Compound, Symmetry, Case, Functional, Remark, Result
La3B2N4, Immm, -, DFT (r2SCAN), -, elastic shear modulus 79 GPa; Young's modulus of elasticity 200 GPa
triclinic CuNb8Mo3O32, No. 1, -, DFT (r2SCAN), -, elastic shear modulus 41 GPa; Young's modulus of elasticity 110 GPa
Ta2V3Mn, R-3m, "(02-21) surface, no spin", DFT (r2SCAN), -, work function φ 4.39 eV
tetragonal Pd5MnSi, No. 123, -, DFT (r2SCAN), -, computed VBM–CBM gap 0.00 eV
tetragonal MgGeAs2, No. 122, -, r2SCANh, -, mean atomic volume 24.5 A^3/atom
orthorhombic V3Si2O8(130) surface, No. 64, -, DFT (r2SCAN), may be polar, γ_surf 1.66 J m-2
monoclinic Sc2Ge2O7, No. 11, -, r2SCAN+rVV10, -, E_f -2.74 eV/atom
triclinic Zr8RhY7N16, No. 2, -, DFT (r2SCAN), -, B_0 214 GPa
rhombohedral In2TeSe2, No. 166, -, r2SCAN+rVV10, -, E_f -0.54 eV/atom
MnFe6Co5, Cmmm, (021) surface, DFT (r2SCAN), -, γ_surf 2.69 J m-2
monoclinic ZnCsBr3(10-1) surface, No. 15, -, r2SCAN+rVV10, -, CO adsorption energy E_ads from the exchange-correlation functional used in this trial -0.19 eV
cubic CuFe31, No. 225, -, DFT (r2SCAN), -, ρ_calc 7.93 g/cm³; decomposition energy ΔE_d (compound minus competing phases) 13 meV atom⁻¹; atomisation energy per atom 4.63 eV/atom; DOS at the Fermi level 0.70 per eV per atom
rhombohedral BiAg3Te3, No. 148, -, "HSE06 with spin-orbit coupling where it matters, averaged at 300 K, over all directions", -, direction-averaged hole mass from HSE06 0.59 m₀
orthorhombic MnZrSi(210) surface, No. 62, -, DFT (r2SCAN), -, work function φ 4.34 eV
tetragonal Sn4PbTe5, No. 139, -, r2SCAN+rVV10, -, computed VBM–CBM gap 0.22 eV
rhombohedral Hf5CON3, No. 160, spin-unpolarized, DFT (r2SCAN), -, mean atomic volume 11.8 A^3/atom